DFT results

1. reaction CH3OH* → CH3* + OH* on Ir(211) precovered with 1.6 (MeCp) per nm², periodic surface cell of 1.82 square nanometres: RPBE//rev-vdW-DF2 (remark: a lower path, on which other bonds change too, may exist; the clean surface's cell may differ in width) difference in gas-referenced transition-state energy between the covered and clean surfaces (covered − clean) 0.16 eV
2. surface reaction Mo(CH2CHCH2)4_ads → Mo(CH2CHCH2)3_ads + CH2CHCH2_ads on Mo(110) with an O precoverage of 11.4 × 10¹⁴ atoms/cm², periodic surface cell of 1.75 square nanometres: optB88-vdW//rev-vdW-DF2 (remark: the same calculation in rev-vdW-DF2 missed its lab check on clean surfaces' barriers; the layer has a lower arrangement that the search missed; it binds differently on the clean surface) difference in gas-referenced transition-state energy between the covered and clean surfaces (covered − clean) 2.26 eV
3. the reaction Rh(acac)(CO)2* → Rh(CO)2* + acac* on Rh(111) precovered with 11.4 Al per nm², 1.57 nm² cell, acac: acetylacetonate: optB88-vdW//rev-vdW-DF2 (remark: the same calculation in rev-vdW-DF2 missed its lab check on clean surfaces' barriers; the layer has a lower arrangement that the search missed; the barrier may be far too high, as the path may not begin at the reactant's lowest pose; the surface itself rearranges; the layer rearranges into a higher form than its reference, and a lower one may exist; the search may have missed a lower arrangement of the layer; it binds differently on the clean surface) difference in gas-referenced transition-state energy between the covered and clean surfaces (covered − clean) -1.55 eV
4. reaction Ru(Me-amd)2(CO)2* → Ru(Me-amd)2(CO)* + CO* on Ru(0001) precovered with 5.0 H per nm², 1.59 nm² cell, Me-amd: N,N'-dimethylacetamidinate: r²SCAN+rVV10//rev-vdW-DF2 (remark: the same calculation in rev-vdW-DF2 missed its lab check on clean surfaces' barriers; the search may have missed a lower arrangement of the layer; the clean surface was searched harder than the layer) difference in gas-referenced transition-state energy between the covered and clean surfaces (covered − clean) 0.16 eV
5. SiH3CH3* → SiH2CH3* + H*, Ni/Si-terminated NiSi(111), 1.9 Me-amd nm⁻² precoverage, 1.54 nm² cell, Me-amd: N,N'-dimethylacetamidinate: optB88-vdW//rev-vdW-DF2 (remark: the same calculation in rev-vdW-DF2 missed its lab check on clean surfaces' barriers; the search may have missed a lower arrangement of the layer; the clean surface's cell may differ in width; it binds differently on the clean surface) difference in gas-referenced transition-state energy between the covered and clean surfaces (covered − clean) 0.11 eV
6. SiH3CH3(ads) → SiH2CH3(ads) + H(ads) on NbSi2(10-12) (Si termination, Br precoverage 6.5 nm⁻²), periodic surface cell of 1.53 square nanometres: r²SCAN+rVV10//rev-vdW-DF2 (remark: the same calculation in rev-vdW-DF2 missed its lab check on clean surfaces' barriers; the surface itself rearranges; it binds differently on the clean surface) difference in gas-referenced transition-state energy between the covered and clean surfaces (covered − clean) 1.38 eV